* Eu2STe [P4/mmm], +2% uniaxial strain along [100]: SevenNet-l3i5 (machine-learned potential) volume 31 Å³/atom
* V3Ni2 [C2/c]: MACE-MPA-0 (machine-learned potential) volume 12 Å³/atom